PET-OMAD-S (machine-learned potential) run on Pt₃SiGe₄ in R3m (remark: without LO-TO splitting) finished: highest zone-center phonon frequency = 334 cm⁻¹
r2SCAN run on InPS₃Se in P1, uniaxial ε_[001] = +3%, ε_⊥ = 0 (remark: without LO-TO splitting) finished: highest zone-center phonon frequency = 538 cm⁻¹
PET-OMat-S (machine-learned potential) run on InGa₂P₃ in C222₁ finished: formation energy = -0.34 eV per atom
optPBE-vdW run on titanium orthosilicate in P6₃mc finished: lowest optical phonon at the zone centre (negative if imaginary) = -56.60 cm⁻¹
HISS+SOC run on HfZnBi in I4/mmm finished: volume = 22.5 Å³ per atom
evGW0@r²SCAN run on ordered ZnSe₀.₆S₀.₂Te₀.₂ in Cm finished: calculated band gap = 2.44 eV
PET-MAD-S 1.6 (machine-learned potential) run on Cu2ZnGeTe2Se2 in P1 finished: lowest optical phonon at the zone centre (negative if imaginary) = 56.89 cm⁻¹
r²SCAN+SOC run on Hf2Ta2CN3 in P3m1 finished: density of states within about 0.2 eV of the Fermi level = 0.360 states/eV per atom
HSE06 run on LiRh2Ge in Fm-3m, on the lattice of LiCu2Ge finished: calculated band gap = 0.00 eV
PBEsol run on Pt2PdAu3 in P-3m1 finished: elastic constant C33 = 293.1 GPa, elastic constant C44 = 32.40 GPa, highest zone-centre vibration of the computed cell = 191.9 cm⁻¹, Poisson's ratio (Hill average) = 0.396, longitudinal speed of sound in a polycrystal = 3.842 km/s, transverse speed of sound in a polycrystal = 1.596 km/s
r²SCAN+SOC run on ZrHf₂Ru₃ in P4/mmm finished: formation energy = -0.82 eV per atom
SCAN run on MgZnO2 in P3m1, +1% biaxial strain in the (0001) plane finished: energy relative to the unstrained cell = 1.463 meV/atom, mean in-plane stress, positive in tension = 1.954 GPa